DFT results

transition-state theory on optB88-vdW//r2SCAN+rVV10 (no better than guessing on published processes) gives the initial uptake of dicarbonyl(methylcyclopentadienyl)(nitrosyl)molybdenum with no inhibitor on non-crystalline WO₃ bearing 4.1 surface OH per nm² to mimic the native oxide of W metal in comparison with non-crystalline SiO₂ bearing 4.1 surface OH per nm² (precursor at 10 Pa) (remark: r2SCAN+rVV10 missed its lab check on sticking probabilities; first steps on ideal surfaces, not a film's selectivity; one patch of a glass that a learned potential made; the limits are for a further step that takes 1 s or no time; the slab has a lower form; this approach missed its lab check on selectivity; uptake on oxidised W may be too low) a lower limit of log10 of the uptake rate on oxidised W over that on SiO2 (150 °C) of -3.5 and a upper limit of log10 of the uptake rate on oxidised W over that on SiO2 (150 °C) of 7.6.